Simulation summary

| formula | case | method | WBI(In–As_leaving) | central In atomic charge (IAO) [e] | IAO charge on the leaving As [e] |
|---|---|---|---|---|---|
| first transition state for cleavage of the In–As bond in the InAs cluster model In(OH)2(H2O)-AsH2 by OH⁻ in aqueous solution | 4 further explicit waters, etchant at 1 mol/L, hydrolysis; at this point: In-As breaks | ωB97M-V/SMD//B3LYP-D4 | 0.12 | 1.53 | -0.63 |